## Fe6PtPd [P4/mmm], neutral Fe-on-Pd antisite, 32-atom cell
GGA-PBEsol results
density of states N(E) averaged over approximately EF ± 0.4 eV: 1.237 states/eV per atom
spin polarization ratio near the Fermi energy: -34.42 %
total magnetic moment per cell: 67.72 μB
highest spin moment of any atom: 2.670 μB